Computed values

| compound | symmetry | system | functional | remark | result |
|---|---|---|---|---|---|
| Co₄Pd | C2/m | - | EAM (force field) | without LO-TO splitting | maximum zone-center phonon frequency (no LO-TO splitting) 276 cm⁻¹ |
| Sc₂Ca₂O₅ | P4/mmm | - | r2SCAN+rVV10 | - | atomic volume 13 Å³ per atom |
| CrBiBr₆ | C2 | - | MGGAC | - | max. atomic spin moment m_s 3.005 μ_B |
| Mn₂PbF₆ | P3̄1m | AFM stacking of FM (112̄0) layers | LAK | - | magnetic moment per atom 0.0 μB per atom |
| CuCoRu₂W₄ | Amm2 | - | TM | doubtful: it includes the strain energy of another functional's geometry | formation energy per atom 0.2 eV/atom |
| Hf₄Ca₃SrSb₈ | R3̄m | - | DFT (r2SCAN) | - | calculated E_gap 0.0 eV |
| M'-lutetium tantalate | - | +0.75% isotropic strain within the (010) plane | hybrid DFT (HSE06) | - | optical absorption threshold at 10 per micron 6.136 eV; R at 589 nm 12.44 %; refractive index at 589 nm 2.090; extinction coefficient k at 589 nm 0.000; refractive index at 193 nm 3.024; extinction coefficient k at 193 nm 0.454 |
| Na2InBiCl6 | R3 | on the lattice of Na2InBiBr6 | M05 | - | calculated E_gap 4.8 eV |